First-principles data

Q: What does DFT-HSE06 give for C2MoSi (P3m1)?
A: The atomic volume is 11.3 A^3/atom.

Task: estimate the revTPSS result for body-centered cubic molybdenum (+1.6% equibiaxial strain in (111), other strain components zero).
Answer: ρ_0λ within the basal plane 6.307 10⁻¹⁶ Ω m², bulk resistivity × MFP, c direction 6.369 10⁻¹⁶ Ω m², elastic strain energy 15.53 meV per atom and ⟨σ_∥⟩ (tension positive) 9.557 GPa

Q: What does rigid-ion Morse (force field) give for Mg2O4Zr (Pbam)?
A: The lowest zone-center optical phonon frequency (negative if imaginary) is 40.37 1/cm.

Q: What does PET-OMat-S (machine-learned potential) give for Al4AsN3 (Cm)?
A: The maximum phonon frequency at Γ (simulation cell) is 625.3 1/cm.

Q: What does DFT-PBEsol give for HfP2Ta3 (I4mm)?
A: The lowest zone-center optical phonon frequency (negative if imaginary) is 85.77 1/cm.

Q: What does BEEF-vdW give for P2Sn2Te5 (P-3m1) (using the Ge2P2Te5 cell parameters) (remark: without LO-TO splitting)?
A: The maximum zone-center phonon frequency (no LO-TO splitting) is 249 1/cm.

Q: What does DFT-PBEsol give for nickel arsenide sulfide (Pmn2_1)?
A: The electronic density of states near the Fermi level (within about 0.2 eV) is 0.589 states/eV per atom, the G_H is 57.01 GPa, the VRH-averaged elastic modulus E is 149.2 GPa, the polycrystalline Poisson's ratio ν (Hill average) is 0.309, the aggregate compressional wave velocity V_P is 5.850 km/s and the polycrystalline shear wave velocity is 3.076 km/s.

Task: estimate the SCAN+rVV10 result for BaPdY3 (Pm-3m).
Answer: atomic volume 34.8 A^3/atom

Q: What does DFT-r2SCAN give for Sc2ZnGeO6 (R-3)?
A: The CBM effective mass is 0.62 m_0.

Task: estimate the DFT-PBEsol result for Ag3CuNi (Cm).
Answer: atomic volume 14.3 A^3/atom

Task: estimate the MEAM (force field) result for L12 AlPt3 (-2.4% (001) biaxial strain).
Answer: lowest zone-center optical phonon frequency (negative if imaginary) 122.7 1/cm

Task: estimate the rVV10 result for ordered GeTe0.5Se1.5 (P-3m1).
Answer: calculated density 5.771 g cm⁻³, mean NN distance 2.777 Å, lattice parameter along the a axis 8.008 Å, lattice constant c 5.282 Å and mean bond length at the Te site for 3-fold coordination 2.903 Å